First-principles data

Calculations on InAl2Pd9 (space group Immm) with PET-MAD-S 1.6 (machine-learned potential) yield a Debye temperature (elastic) of 300.9 K.
Calculations on Rh2TiHfBa2As4 (space group C222) with HSE06 yield a calculated band-gap energy of 0.00 eV.
Calculations on AlB3N3P (space group R3m) with r²SCAN-L yield a mean density of states in a window of roughly ±0.2 eV centred on E_F of 0.057 states/eV per atom.
Calculations on Al3InSbAs3 (space group P3m1) (+3% biaxial strain in the (10-10) plane, other dimensions held) with optB88-vdW yield a strain energy of 19.04 meV/atom and an average in-plane stress (σ_xx + σ_yy)/2 (tensile > 0) of 3.492 GPa.
With HSE06, we obtain for Ti3B2 (space group P4/mbm) a mean density of states in a window of roughly ±0.2 eV centred on E_F of 0.836 states/eV per atom.
Calculations on Ru2CuPtO8 (space group Immm) (-1% biaxial strain in the (100) plane) with PBEsol yield a min. optical phonon freq. at Γ (imag. as negative) of 48.08 cm^-1.
With LDA, we obtain for Zr2N2S (space group P-3m1) an E_f of -2.05 eV atom⁻¹.
Calculations on CsAuTeSe2 (space group C2/c) with PBEsol (remark: doubtful) yield a static k value of 14.1.
With PBEsol, we obtain for SrCs2Se2O8 (space group R-3m) (remark: doubtful) a hole effective mass (harmonic mean over directions) of 8.534 mₑ.
Calculations on HgBaRbSb (space group F-43m) with r²SCAN (remark: without LO-TO splitting) yield a highest phonon wavenumber at q = 0 (without LO–TO splitting) of 95 cm^-1.
Calculations on CsHF (space group C2/m) (+1.5% uniaxial strain along [100]) with CAM-B3LYP yield a calculated smallest valence-to-conduction band gap at the same k-point of 10.40 eV.
Calculations on ScCsS2 (space group P6_3/mmc) (-3% uniaxial strain along [1-100]) with rVV10 (remark: without LO-TO splitting) yield a highest phonon wavenumber at q = 0 (without LO–TO splitting) of 356 cm^-1.
With PBEsol, we obtain for AgBa2Si (space group R3m) a C13 of 3.35 GPa, a C33 of 21.13 GPa, a C44 of 1.67 GPa, a direction-averaged Drude plasma frequency of 1.861 eV, an intraband plasma energy for polarisation parallel to the basal plane of 2.123 eV and a Drude plasma energy ħω_p along the c axis of 1.172 eV.
With r²SCAN, we obtain for NbLuS4 (space group C2/c) a hole effective mass (harmonic mean over directions) of 0.435 mₑ and a highest phonon frequency at q = 0 for the cell used in the calculation of 437.1 cm^-1.
Calculations on β-gallium oxide (+2% biaxial strain in the (001) plane, other dimensions held) with r²SCAN yield a strain energy of 10.85 meV/atom and an average in-plane stress (σ_xx + σ_yy)/2 (tensile > 0) of 7.992 GPa.
Calculations on CsFr2I3Cl6 (space group C2/m) with r²SCAN+D4 (remark: doubtful) yield a hole effective mass (harmonic mean over directions) of 1.479 mₑ.
Calculations on ordered ZnBr0.5Cl1.5 (space group Fmm2) with rVV10 (remark: doubtful) yield a hole effective mass (harmonic mean over directions) of 2.357 mₑ.
Calculations on MgCd3O4 (space group I4/mmm) with HSE06+BSE yield an optical transition energy (median) of 6.025 eV.
Calculations on AlGaCdSSe3 (space group P1) (-1% biaxial strain in the (001) plane) with HSE06 yield a largest Cd–ligand distance in the first coordination shell of 2.649 Å and an out-of-plane strain normal to (001) of 1.099 %.
Calculations on GaIn2La3 (space group P-3m1) with optB88-vdW yield a mean density of states in a window of roughly ±0.2 eV centred on E_F of 0.627 states/eV per atom.
Calculations on SnAg4In (space group C2/m) with r²SCAN yield a min. optical phonon freq. at Γ (imag. as negative) of 50.03 cm^-1.
With PET-OMAD-S+D3(BJ) (machine-learned potential), we obtain for Sr4As2HBr (space group R-3m) an average volume per atom of 27.3 Å³ per atom.
Calculations on MoTiSi3C5 (space group P3m1) with HSE06 yield a mean density of states in a window of roughly ±0.2 eV centred on E_F of 0.218 states/eV per atom.
Calculations on CaCd5P4 (space group P-3m1) with HSE06 yield an E_f of -0.35 eV atom⁻¹.